{"formula": "WC-type niobium(III) nitride", "case": "dilute nitrogen-site fluorine", "xc": "r2SCAN", "remark": "with a chemical potential of -2.17 eV for the replaced atom", "heat of solution from its element [eV]": -0.76}
{"formula": "hcp Re", "sg": "P63/mmc", "case": "dilute Mn solute", "xc": "r2SCAN", "remark": "it replaces Re", "heat of solution from its element [eV]": 0.42, "heat of solution at saturation [eV]": 0.47, "change of volume [Å³ per solute atom]": -1.5, "solute moment [μB]": 3.0}
{"formula": "ErPdAs", "sg": "Pnma", "case": "isolated Sb solute atom", "xc": "r2SCAN", "remark": "it replaces As; with a chemical potential of -0.84 eV for the replaced atom", "heat of solution from its element [eV]": -0.09}
{"formula": "WC-type MoN", "sg": "P-6m2", "case": "dilute B solute on N's site", "xc": "r2SCAN", "remark": "with a chemical potential of -1.09 eV for the replaced atom", "heat of solution from its element [eV]": -1.79}
{"formula": "Ti3AlC2 (titanium aluminium carbide 312)", "sg": "P6_3/mmc", "case": "isolated Co solute atom", "xc": "r2SCAN", "remark": "it replaces Al; with a chemical potential of -0.78 eV for the replaced atom", "heat of solution from its element [eV]": 1.10}
{"formula": "Co3Ru", "sg": "P-6m2", "case": "dilute Nb solute", "xc": "r2SCAN", "remark": "it replaces Co; with a chemical potential of 0.0 eV for the replaced atom", "heat of solution from its element [eV]": -0.28}
{"formula": "La3TiBi5", "sg": "P63/mcm", "case": "dilute Pt solute", "xc": "r2SCAN+rVV10", "remark": "it replaces Bi; with a chemical potential of -0.22 eV for the replaced atom", "heat of solution from its element [eV]": 0.01}
{"formula": "L10 MnIr", "case": "isolated Ta solute atom", "xc": "r2SCAN", "remark": "it replaces Mn; with a chemical potential of -0.91 eV for the replaced atom", "heat of solution from its element [eV]": -1.45}